* In1 Si1 Te4 Tl1 Zn1 (I222): r²SCAN volume 30.9 Å³/atom
* As1 Cd1 P1 (I212121): SevenNet-l3i5 (machine-learned potential) volume 24.7 Å³/atom
* Ga3 O14 Si2 Ta1 Zn3 (P321): r²SCAN volume 11.0 Å³/atom
* ordered CdSe0.25S0.75 (P-43m): GGA-PBEsol volume 25.6 Å³/atom
* Al1 Fe1 La2 O6 (I4/m), biaxially strained by -1.5% in the (001) plane: SevenNet-0 (machine-learned potential) (remark: not the ground state) volume 11.5 Å³/atom
* GaBNP (P3m1), -1.2% biaxial strain in the (0001) plane: PET-OMat-S (machine-learned potential) volume 11.8 Å³/atom
* Rh1 Ti2 (I4/mmm): rMS-RPBEl volume 15.3 Å³/atom
* Cl1 Hf1 S2 Tl1 (P21/m), -3% uniaxial strain parallel to [010]: r²SCAN volume 26.2 Å³/atom